Crystal & System & Theory & Remark & Result \\
\hline
Si & B–Sn defect pair ($\mathrm{B_{Si}}$–$\mathrm{Sn_{Si}}$), charge -1, C3v symmetry, atom: the defect's B, with 3 Si and 1 Sn as neighbours & r2SCAN & - & Einstein frequency along the stiffest axis (all other atoms fixed) 594 cm-1; single-atom vibrational frequency along the axis of intermediate stiffness with all other atoms frozen 593 cm-1; ν̃_E (softest axis, all other atoms fixed) 535 cm-1 \\
the reaction Al(N(CH3)2)* → Al* + N(CH3)2* on Al/Ir-terminated IrAl(110) & - & optB88-vdW//rev-vdW-DF2 & this method puts whole depositions too far uphill & ΔE$_r$ (each adsorbed species calculated separately) 0.90 eV \\
pristine TiN(100) & reaction [C4H7O]* + MoO2Cl2 → Cl* + [C4H7O]MoO2Cl* at a full inhibitor layer of butanal (bound by butanal → C4H7O* + ½ H2; 5.6 per nm²), 1.78 nm² periodic slab, gas held at 10 Pa & transition-state theory on rev-vdW-DF2//r²SCAN+rVV10 & not checked against measurements; from a constrained structure, not a true saddle; its electronic state is in doubt; the product can fall back, so it assumes a further step that takes 1 s; the top may be a constrained point on the way into the layer; with estimated vibrations & log10(net TOF / s⁻¹) at 250 °C, without competing reactions -8.4; log10(net TOF / s⁻¹) at 400 °C, without competing reactions -7.2; log10(net TOF / s⁻¹) at 550 °C, without competing reactions -8.3 \\
amorphous SiO2 with 4.1 OH per nm² & (2,4-dimethylpentadienyl)(ethylcyclopentadienyl)ruthenium adsorbed on a full inhibitor layer of acetic acid (bound by AcOH + OH* → C2H3O2* + H2O; 3.4 per nm²), less one molecule per cell,, 1.45 nm² cell, gas at 10 Pa & transition-state theory on HSE06-D3(BJ)//r²SCAN+rVV10 & not checked against measurements; one patch of a glass that a learned potential made; the slab has a lower form; with estimated vibrations & log10 θ$_{eq}$ of the intact molecule at 250 °C, neglecting reactions -7.6 \\
C-decorated hcp Ru (10 $\bar{9}$ $\bar{1}$ 7)/(5 $\bar{1}$1 6 7) 22° asymmetric GB & lowest configuration found in the search, areal density 1.69 solute atoms/nm² & PBEsol + Landauer transport & the same calculation in r2SCAN missed its lab check on pure metals' clean boundaries; the solute changed the boundary's structure & change in specific resistance relative to the clean grain boundary -0.021 fΩ m²; area-specific resistance 0.647 fΩ m²; 1 − T̄ for electrons incident from the (10 $\bar{9}$ $\bar{1}$ 7) grain (T̄ = mean transmission probability) 50.0 %; 1 − T̄ for electrons incident from the (5 $\bar{1}$1 6 7) grain (T̄ = mean transmission probability) 51.2 %; area-normalized Landauer conductance 0.7814 ×10¹⁵ S/m² \\
first intermediate in the aqueous cleavage of the Si-Ge bond of Si(GeH3)(OH)2-GeH3 (a cluster model of SiGe) by F⁻ & 3 further explicit waters, etchant at 1 mol/L, associative path; at this point: adduct & B3LYP-D4/C-PCM & - & Si–Ge(leaving group) distance 2.501 Å; Si–F distance to the incoming group 1.789 Å; angle between the newly formed bond and the leaving-group bond 177 ° \\
a (111) superlattice of rock-salt MgO and BeO & 2 and 1 cation planes in turn, stress-free, space group Pc, pseudocubic axes a ≤ b ≤ c & LDA & the same calculation in PBEsol on the r2SCAN+rVV10 structure missed its lab check; the rock-salt cell is probably only metastable; the rock-salt cell is far from its ideal form; functionals give different space groups & high-frequency dielectric constant along a 3.10; clamped-ion permittivity along the b axis 3.10; c-axis electronic dielectric constant 3.12 \\
Ga-substituted wurtzite Al$_{0.75}$Sc$_{0.25}$N (16.7% cation-site substitution) & (0001)-oriented film at -2% biaxial strain, single Al$_{28}$Sc$_{12}$Ga$_8$N$_{48}$ special quasirandom structure & PBEsol & not checked against measurements & static dielectric constant perpendicular to c at fixed strain 9.66; static dielectric constant parallel to c at constant strain, ε$_∥$^S 11.70 \\
hydroxylated bixbyite In2O3(111), with 3.4 bridging OH per nm² & reaction O-H* + MoO2Cl2 → O-MoO2Cl* + HCl (first ligand exchange), 1.78 nm² cell & ωB97M-V//r²SCAN+rVV10 & not checked against measurements & reaction energy ΔE, separated reactants → separated products -1.09 eV; overall reaction energy at the best site found, separated reactants to separated products -1.28 eV; E(adsorbed products) − E(separated reactants), before desorption -1.40 eV; E$_{des}$ of the gaseous product 0.31 eV \\
CH$_2$C(CH)NC(CH$_3$)NC(CH$_2$)CH$_2$ adsorbed on Ni-terminated δ-Ni$_2$Si(100) (axes b < a < c) & - & rev-vdW-DF2 & - & smallest bond length between C of the adsorbate and Ni of the surface 1.90 Å; smallest bond length between N of the adsorbate and Si of the surface 1.84 Å; smallest bond length between N of the adsorbate and Ni of the surface 1.93 Å; largest C-C bond length inside the adsorbate 1.50 Å; maximum C–N bond distance in the adsorbate 1.44 Å \\
amorphous-phase Ga$_2$O$_3$ & 108 O atoms, non-defective cell, melt-quench realization 4 & LAK on r²SCAN geometries & such values missed their lab check; a learned potential made the glass & mean absolute ¹⁷O quadrupolar coupling constant C_Q over all sites 4.88 MHz; mean absolute ¹⁷O C_Q of the 97 OM3 sites (M = metal) 5.11 MHz; mean absolute ¹⁷O C_Q of the 9 OM4 sites (M = metal) 2.48 MHz \\
F⁺ fragment ion production via e⁻ + SiFBr$_2$I → SiBr$_2$I + F⁺ + 2e⁻ in the gas phase & - & CCSD(T)//ωB97X-D3(BJ) & not checked against measurements & thermodynamic threshold (T = 0 K) 23.68 eV \\